Computed values

crystal & symmetry & case & functional & result \\
\hline
TiTe5 & Cmcm & - & r²SCAN+rVV10 & ρ_calc 5.94 g/cm^3; energy above the convex hull of competing phases 5 meV per atom; E_coh 3.32 eV per atom; DOS at the Fermi level 0.11 per eV per atom \\
BaCa3Ti4O12 & I4mm & - & r²SCAN+rVV10 & ρ_calc 4.46 g/cm^3; energy above the convex hull of competing phases 50 meV per atom; E_coh 6.59 eV per atom \\
Fe2Ga3 & I4/mmm & - & r²SCAN & ρ_calc 7.88 g/cm^3; energy above the convex hull of competing phases 164 meV per atom; E_coh 3.52 eV per atom; DOS at the Fermi level 0.49 per eV per atom \\
LaCuTeS & P2_1/c & - & r²SCAN & ρ_calc 6.33 g/cm^3; energy above the convex hull of competing phases -10 meV per atom; E_coh 4.77 eV per atom \\
SbTe2 & P-3m1 & - & r²SCAN+rVV10 & ρ_calc 6.56 g/cm^3; energy above the convex hull of competing phases 69 meV per atom; E_coh 2.64 eV per atom; DOS at the Fermi level 0.68 per eV per atom \\
Zr16In8N7F & P-3m1 & non-spin-polarized & r²SCAN & ρ_calc 7.35 g/cm^3; E_coh 5.71 eV per atom; DOS at the Fermi level 0.449 per eV per atom \\
Pt11ZnGe24 & P2/m & - & r²SCAN & ρ_calc 10.27 g/cm^3; energy above the convex hull of competing phases 42 meV per atom; E_coh 4.64 eV per atom; DOS at the Fermi level 0.30 per eV per atom \\
tetragonal nickel rhodite & - & - & r²SCAN & ρ_calc 7.12 g/cm^3; energy above the convex hull of competing phases 44 meV per atom; E_coh 4.77 eV per atom \\